At the HISS level, Ta2Nb2Ru (C2/m) shows a mean density of states in a window of roughly ±0.4 eV centred on E_F of 0.463 states/eV per atom.
According to vdW-DF2, Rh substituting for Ir in HfMnIr2 (Fm-3m) (1 of 16 replaced) has a mean density of states in a window of roughly ±0.4 eV centred on E_F of 0.505 states/eV per atom, a spin polarization near the Fermi level of -23.17 %, a net spin magnetization integrated over the cell of 38.5 μB and a largest atomic spin magnetic moment of 3.731 μB.